Computed values

Within DFT-r2SCAN, rhombohedral Th2Co17 [R-3m, #166] is found to have a ρ_calc of 9.96 g/cm^3, a formation energy with respect to competing phases of -5 meV per atom, a cohesive energy per atom of 4.91 eV atom⁻¹ and a N(EF) of 1.02 per eV per atom.
Within DFT-r2SCAN, Hg2Nb2O7 pyrochlore is found to have an atomic volume of 13.1 Å³ per atom.
Mg3HgS4 [I-42m] was studied in the study of doping limits (r²SCAN+rVV10, against HSE06's band edges), where its p-type doping limit relative to the valence band maximum equals 0.57 eV and its n-type doping limit below the conduction band minimum equals 0.20 eV.
Within the study of a defect (r²SCAN, against HSE06's band edges), Pb_{Ti} in orthorhombic Ti3SnO8 [Immm, #71] is found to have a ΔHf of the defect at EF = E_VBM + Eg/2 in its most favorable growth limit of 1.32 eV and an E_form (lowest-energy defect site, midgap EF, growth conditions favouring the defect) of 1.32 eV.
Within DFT-r2SCAN, tetragonal CaZr2Ir2(114) surface [I4/mmm, #139] is found to have an E_vac − EF of 3.33 eV.
hexagonal Sc6ReSb2 [P-62m, #189] was studied in r²SCAN+rVV10, where its total magnetic moment per atom equals 0.00 μ_B/atom.
orthorhombic YMg2Ga4 [Immm, #71] was studied in DFT-r2SCAN, where its atomic volume equals 20.4 Å³ per atom.
Within DFT-r2SCAN, orthorhombic Pt3Sb2(010) surface [Ibam, #72] is found to have an E_surf of 0.69 J/m².
Within DFT-r2SCAN, orthorhombic Pt2Cu(210) surface [Pnma, #62] is found to have an E_surf of 1.73 J/m².
Within r²SCAN+rVV10, hexagonal Hf5NiPb3 [P63/mcm, #193] is found to have a ΔHf of -0.24 eV atom⁻¹.
Within G0W0 with spin-orbit coupling, Zn3BeTe4 [P-43m] is found to have a calculated band gap Eg of 2.88 eV.
Within DFT-r2SCAN, rhombohedral Fe4Rh3(21-37) surface [R-3m, #166] is found to have an E_vac − EF of 4.31 eV.
Within the study of a defect (r²SCAN, against HSE06's band edges, with one trapped carrier's self-interaction removed), Mg_{i} in triclinic Sc4Hf3O12 [P-1, #2] is found to have a ΔHf of the defect at EF = E_VBM + Eg/2 in its most favorable growth limit of -1.02 eV and a formation energy of the interstitial with the Fermi level at midgap, referenced to the pure element of -1.29 eV.
Within DFT-r2SCAN, tetragonal Mg4ZnO5 [I4/m, #87] (remark: or more) is found to have a minimum CB to CB+1 separation ΔE_min around the CBM of 5.00 eV and an energy separation to the next conduction band at the CBM of 5.00 eV.
Within the study of doping limits (r²SCAN, against HSE06's band edges), orthorhombic Ba2InGaO5 [Imma, #74] is found to have an n-type doping limit below the conduction band minimum of 0.04 eV and a p-type doping limit relative to the valence band maximum of 0.27 eV.
Within DFT-r2SCAN, interstitial He in CoNi7Si8 [P-1] is found to have a He binding energy (one added atom) of -3.94 eV, an effective volume of one added helium atom of 7.1 Å^3 and a change in total magnetic moment of the cell on adding one He atom of 0.00 Bohr magnetons.
Within r²SCAN+D4, trigonal CdSb4Se7 [P-3m1, #164] is found to have a ρ_calc of 5.98 g/cm^3 and a formation energy with respect to competing phases of 24 meV per atom.
Neutral V_{Se} in orthorhombic TlGd2CuSe4 [Cmcm, #63] (μ_Se at the Se-rich limit) was studied in r²SCAN+rVV10, where its E_form equals 3.57 eV.
A (10-12)-oriented surface of hexagonal CrP3O9 (chromium(III) metaphosphate) [P-6c2, #188] was studied in r²SCAN+U (remark: may be polar), where its E_surf equals 0.93 J/m².
CaLaCuSi3 [Fmmm] was studied in DFT-r2SCAN, where its atomic volume equals 20.8 Å³ per atom.
Within DFT-r2SCAN, orthorhombic Mg2Cu(012) surface [Fddd, #70] is found to have an E_surf of 1.05 J/m².
Within DFT-r2SCAN, triclinic Mn3CoRu9 [P1, #1] is found to have a ΔHf of 0.07 eV atom⁻¹.
Within r²SCAN+D4, monoclinic ZrTa2Se6 [C2/m, #12] is found to have an atomic volume of 23.5 Å³ per atom.
Within DFT-r2SCAN, Sr3AlGe2 [Pnma] is found to have a compression modulus of 35 GPa.